When BaCd3S4 in P3121 is calculated with DFT-HSE06, the theoretical energy band gap is 2.5 eV.
When Mo₂NiO₇ in P2/c, no. 13 is calculated with r2SCAN+U+rVV10, the heat of formation is -1.7 eV/atom.
When franklinite (zinc iron oxide) is calculated with DFT-HSE06, the theoretical smallest direct gap is 2.93 eV, the D_calc is 5.32 g cm⁻³ and the energy above the convex hull of competing phases is -4 meV per atom. In the lab, ZnFe2O4 (Fd-3m) shows a smallest direct gap of 2.33 eV (spinel, ceramic, optical, partially inverted spinel, diffuse reflectance) and a density of 5.33 g/cm³ (spinel, X-ray density).
We ran r2SCAN+rVV10 on HgIr2S4 in Fd-3m and found that its total magnetic moment per atom is 0.0 Bohr magnetons per atom.
When BaBi4Ti4O15 in Cm is calculated with DFT-r2SCAN, the D_calc is 7.35 g cm⁻³, the energy above the convex hull of competing phases is 6 meV per atom and the energy of cohesion is 5.54 eV/atom. Measurements on BaBi4Ti4O15 (bismuth layer structure) find a density of 7.473 g/cm³ (theoretical (X-ray) density).
When the (0001) Ti₄Hf₁₅C₁₆As₄ surface in R-3m, no. 166 is calculated with r2SCAN+rVV10, the work function is 5.7 eV.
We ran the study of a defect (r2SCAN+rVV10, against HSE06's band edges) on an interstitial H atom (Hᵢ) in HgCu₂SiTe₃Se in Cm, no. 8 and found that its defect formation energy for a midgap Fermi level, minimized over the allowed atomic chemical potentials is 1.64 eV.
We ran r2SCAN+U+rVV10 on Pt₂Mn₇I₁₄ in P-3, no. 147 and found that its heat of formation is -0.7 eV/atom.